Computed values

CaReBr5Cl (space group P1) was studied in rVV10 (remark: not the ground state), where its E<sub>f</sub> equals -1.27 eV per atom.
ZrPtAl (space group P-62m) was studied in BLYP (remark: doubtful: it includes the strain energy of another functional's geometry), where its E<sub>f</sub> equals -1.08 eV per atom.
F<sub>6</sub>HgLiRb (space group P312, No. 149) was studied in r2SCAN, where its E<sub>f</sub> equals -1.91 eV per atom.
Within SCAN, Al<sub>2</sub>PdSrZn (space group I4mm, No. 107) (remark: doubtful: it includes the strain energy of another functional's geometry) is found to have an E<sub>f</sub> of -0.61 eV per atom.
CdCuFTe (space group P4/nmm, No. 129) was studied in PBEsol, where its E<sub>f</sub> equals -0.78 eV per atom.
Ti3Si (space group Cmcm) was studied in HSE06, where its E<sub>f</sub> equals -0.49 eV per atom.
Within HSE06, AlCuHg<sub>2</sub>S<sub>3</sub>Te (space group P1, No. 1) is found to have an E<sub>f</sub> of -0.53 eV per atom.
MnPdNi10 (space group C2/m) was studied in HSE06 (remark: doubtful: the cell isn't fully relaxed), where its E<sub>f</sub> equals -0.21 eV per atom.
IrTi<sub>4</sub>Zn (space group P4/mmm, No. 123) was studied in HSE06, where its E<sub>f</sub> equals -0.52 eV per atom.
AlAs<sub>2</sub>Ga<sub>4</sub>Sb<sub>3</sub> (space group Cm, No. 8) was studied in PBEsol+D3(BJ) (remark: doubtful: it includes the strain energy of another functional's geometry), where its E<sub>f</sub> equals -0.13 eV per atom.
AsCdPd<sub>5</sub> (space group P4/mmm, No. 123) was studied in rVV10, where its E<sub>f</sub> equals -0.33 eV per atom.
GaGeNi<sub>2</sub>Sr<sub>2</sub> (space group P4mm, No. 99) was studied in HSE06, where its E<sub>f</sub> equals -0.39 eV per atom.
Within PBEsol+SOC, Pb5S3Se2 (space group C2/m) (remark: doubtful: it includes the strain energy of another functional's geometry) is found to have an E<sub>f</sub> of -0.48 eV per atom.
As<sub>3</sub>Cd<sub>3</sub>Ga<sub>3</sub>S<sub>2</sub>Se (space group Cm, No. 8) was studied in r2SCAN, where its E<sub>f</sub> equals -0.61 eV per atom.
Within r²SCAN+SOC, Pt10SiGe (space group P-1) is found to have an E<sub>f</sub> of -0.18 eV per atom.
Within r2SCAN, InTiZnZr (space group P4mm, No. 99) is found to have an E<sub>f</sub> of -0.27 eV per atom.